Simulation summary

Task: estimate the PBEsol on HSE06 geometries result for the vacancy-Se pair (V_In–Se_P) in indium phosphide (charge -1, spin 1/2, about Cs symmetry, nucleus: P with 3 In at 2.51 to 2.53 Å, 4.02 Å from the atom with the most spin, mean of 2 alike) (remark: the isotropic part lacks core polarization; in a test radical the isotropic part was over 25% off the all-electron value).
Answer: isotropic hfcc a(³¹P) 63.2 MHz and ³¹P anisotropic hyperfine coupling constant b (A∥ = a + 2b) 12.2 MHz

Task: estimate the DD-PBE0 on HSE06 geometries result for the Zn-Cd pair (Zn_Ga–Cd_Ga) in gallium phosphide (charge -1, spin 1/2, about Cs symmetry, nucleus: P with 3 Ga at 2.33 to 2.35 Å and 1 Cd at 2.51 Å, 4.07 Å from the atom with the most spin) (remark: the isotropic part lacks core polarization).
Answer: isotropic hfcc a(³¹P) 33.5 MHz and ³¹P anisotropic hyperfine coupling constant b (A∥ = a + 2b) 32.1 MHz

Task: estimate the r²SCAN on HSE06 geometries result for the P-F pair (P_Si–F_O) in hafnon (hafnium silicate) (charge +1, spin 1/2, about Cs symmetry, nucleus: P with 3 O at 1.54 Å, part of the defect and with the most spin) (remark: this charge is never the stable one; the isotropic part lacks core polarization).
Answer: isotropic hfcc a(³¹P) 2475 MHz and ³¹P anisotropic hyperfine coupling constant b (A∥ = a + 2b) 170 MHz